According to r²SCAN+D4, BaCa3Se4 [P63/mmc, hexagonal] (remark: doubtful: it includes the strain energy of another functional's geometry) has a formation enthalpy of -2.29 eV atom⁻¹.

According to vdW-DF2, Mo2RhPt [P4/mmm] has a formation enthalpy of -0.20 eV atom⁻¹.

At the r²SCAN+D3(BJ) level, BaCaBiF [P4/nmm] shows a formation enthalpy of -2.24 eV atom⁻¹.

According to GGA-PBEsol, Ga4Al2P3As3 [P-4m2] has a formation enthalpy of -0.40 eV atom⁻¹.

According to HSE, TaO [Fm-3m] has a formation enthalpy of -0.81 eV atom⁻¹.

At the MACE-MPA-0 (machine-learned potential) level, Hg4ZnSTe4 [Cm] shows a formation enthalpy of -0.24 eV atom⁻¹.

At the r²SCAN level, Ca2Mg2SiGe [Pmc21, orthorhombic] shows a formation enthalpy of -0.58 eV atom⁻¹.

At the PET-OMat-S (machine-learned potential) level, CaZr2Ni2 [I4/mmm, tetragonal] shows a formation enthalpy of -0.17 eV atom⁻¹.

At the r²SCAN level, Ti3Se2S4 [C2/m, monoclinic] (remark: doubtful: it includes the strain energy of another functional's geometry) shows a formation enthalpy of -1.45 eV atom⁻¹.

According to HSE, TiTa3Nb2C3 [P3m1] (remark: doubtful: it includes the strain energy of another functional's geometry) has a formation enthalpy of -0.74 eV atom⁻¹.

At the r²SCAN level, LaY2Al9 [R-3m] shows a formation enthalpy of -0.45 eV atom⁻¹.

According to rev-vdW-DF2, InAl5AsSb5 [P3m1, trigonal] (remark: doubtful: it includes the strain energy of another functional's geometry) has a formation enthalpy of -0.18 eV atom⁻¹.

According to GGA-PBEsol, MgAl2Se4 [I-42m, tetragonal] has a formation enthalpy of -0.93 eV atom⁻¹.

At the PET-MAD-S 1.6 (machine-learned potential) level, MgSiN2 [Cm] shows a formation enthalpy of -1.25 eV atom⁻¹.

According to DFT-LDA, La2NiSi3 [Pmm2, orthorhombic] has a formation enthalpy of -0.83 eV atom⁻¹.

According to HSE, Mg3InGaO6 [R3m] (remark: doubtful: it includes the strain energy of another functional's geometry) has a formation enthalpy of -2.36 eV atom⁻¹.

According to SevenNet-0 (machine-learned potential), NaAgPtBr6 [P312] has a formation enthalpy of -0.69 eV atom⁻¹.

At the PET-OMAD-S (machine-learned potential) level, AgCd2GaTe4 [I-42m] shows a formation enthalpy of -0.29 eV atom⁻¹.

At the GGA-PBEsol level, CaInGeH [P3m1, trigonal] shows a formation enthalpy of -0.35 eV atom⁻¹.

At the GGA-PBEsol level, NaBiSSe [R3m, rhombohedral] shows a formation enthalpy of -0.75 eV atom⁻¹.

At the MACE-MPA-0 (machine-learned potential) level, Au2AgSi [R-3m, rhombohedral] (remark: doubtful: it relaxed to a cell whose proportions differ from the given one's by over 8%) shows a formation enthalpy of 0.07 eV atom⁻¹.

According to PBEsol+D3(BJ), MgZnGeSe4 [I-4, tetragonal] has a formation enthalpy of -0.59 eV atom⁻¹.

According to GGA-PBEsol, TlHCl [I4/mmm] has a formation enthalpy of -0.62 eV atom⁻¹.

According to WC, La3In2 [Immm, orthorhombic] (remark: doubtful: it includes the strain energy of another functional's geometry) has a formation enthalpy of -0.43 eV atom⁻¹.